DFT results

[HISS] interstitial O near the interface of amorphous HfO2 on amorphous SiO2, 3.4 Å into the amorphous HfO2 from interface 2, bonded to 2 O at charge +2, bonded to 4 Hf at charge -2 (remark: one site in one model; a metastable level in HSE06; the same calculation in HSE06 missed its lab check): (0/-1) charge transition level above the VBM of amorphous HfO2 = 3.26 eV